DFT results

[r2SCAN+rVV10] β-Si3N4(0001) with surface densities of 6.0 nm⁻² for NH2 and 6.0 nm⁻² for NH, band of the wag of NH2 bonded to Mo (mixed with the torsion of NH2 bonded to Mo; one mode per cell) at the reacting site after the step N-MoF5* + NH3 → N-MoF4(NH2)* + HF (earlier: MoF6 binds at N-H and loses F as HF; one surface proton had also moved), 1.5 nm² per periodic cell (remark: the product may have lower forms): fraction of the band's vibrational character from the assigned motion = 60 %
[r2SCAN+rVV10] α-cristobalite SiO2(101) with 4.9 single silanols per nm², band of the bend of OH bonded to Hf and Zr (the higher in wavenumber of 2 such; one mode per cell) at the reacting site after the step Hf-O-H* + Zr(NMe2)4 → Hf-O-Zr(NMe2)3* + HNMe2 (earlier: HfCl4 binds at O-H and loses Cl as HCl, then H2O replaces the grafted group's Cl with OH, releasing HCl (three times)), 1.6 nm² cell (remark: the product may have lower forms): fraction of the band's vibrational character from the assigned motion = 73 %
[r2SCAN+rVV10] amorphous InGaZnO4 with a surface OH density of 6.9 nm⁻², band of the torsion of OH bonded to Ga (mixed with the skeletal bend at Si bonded to four O; Ga-O stretch of O bonded to Ga and Si; 2 modes per cell) at the reacting site after the step O-H* + Si(OEt)4 → O-Si(OEt)3* + EtOH, 1.2 nm² per periodic cell (remark: one small patch, and a learned potential made the glass; the product may have lower forms): fraction of the band's vibrational character from the assigned motion = 33 %
[r2SCAN+rVV10] (2×1) reconstruction of clean Si(001), band of the bend of SiH bonded to C and two Si (mixed with the C-Si stretch of SiH bonded to C and two Cl; skeletal bend at C bonded to four Si; the higher in wavenumber of 2 such; one mode per cell) at the reacting site after the step SiH2Cl2(g) → SiHCl2* + H* (at the two atoms of one dimer (bare Si and bare C)), 2.4 nm² per periodic cell (remark: the product may have lower forms): fraction of the band's vibrational character from the assigned motion = 50 %
[r2SCAN+rVV10] clean Ru(0001), band of the skeletal bend at C bonded to O and W (mixed with the skeletal bend at C bonded to O, two Ru and W; skeletal bend at W bonded to five C and four Ru; the lower in wavenumber of 2 such; 2 modes per cell) at the reacting site after the step W(CO)6 → W(CO)5* + CO*, 1.0 nm² per periodic cell (remark: the product may have lower forms): fraction of the band's vibrational character from the assigned motion = 30 %
[r2SCAN+rVV10] hydroxylated α-Al2O3(0001), with 15.3 bridging OH per nm², band of the skeletal bend at C bonded to O and Ru (mixed with the skeletal bend at Ru bonded to six C and O; the higher in wavenumber of 2 such; one mode per cell) at the reacting site after the step Ru(chd)(CO)3 → Ru(chd)(CO)2* + CO (chd = 1,3-cyclohexadiene), 1.4 nm² cell (remark: the product may have lower forms; less sure, as it couples to atoms that were held): fraction of the band's vibrational character from the assigned motion = 31 %
[r2SCAN+rVV10] dimerized Ge(100)-(2×1) slab with one Ge–OH and one Ge–H bond per dimer (all Ge–OH on the same side of the row), band of the bend of OH bonded to Ge (the higher in wavenumber of 2 such; one mode per cell) at the reacting site after the step O-H* + Hf(NEtMe)4 → O-Hf(NEtMe)3* + HNEtMe, 1.3 nm² per periodic cell (remark: the product may have lower forms): fraction of the band's vibrational character from the assigned motion = 53 %
[r2SCAN+rVV10] hydroxylated monoclinic HfO2(-111), with 2.3 terminal OH and 2.3 bridging OH per nm², band of the antisymmetric Hf-O stretch of O bonded to two Hf and Ru (mixed with the antisymmetric Hf-O stretch of O bonded to three Hf and Ru; Ru-C stretch of CH bonded to two C and Ru; one mode per cell) at the reacting site after the step O-H* + RuCp2 → O-Ru(C5H5)* + CpH, 1.3 nm² cell (remark: the product may have lower forms; less sure, as it couples to atoms that were held): fraction of the band's vibrational character from the assigned motion = 38 %